DFT results

compound, case, theory, remark, result
an O vacancy near the interface of amorphous HfO2 on amorphous In3GaZn2O8, "6.4 Å into the amorphous In3GaZn2O8 from interface 1, at a site bonded to 1 Ga + 2 In + 1 Zn", r²SCAN, one site in one model; one charge is only metastable; the glass itself may hold the carrier; a lower structure may be missing; the same calculation in HSE06 missed its lab check, defect level (+2/0) above EV of a-In₃GaZn₂O₈ 1.85 eV
an In vacancy with added 2 H near the interface of amorphous Al2O3 on amorphous In3GaZn2O8, 2.3 Å into the amorphous In3GaZn2O8 from interface 1, HSE06, one site in one model; a metastable level; the glass itself may hold the carrier; this method missed its lab check, defect level (0/-1) above EV of a-In₃GaZn₂O₈ 0.91 eV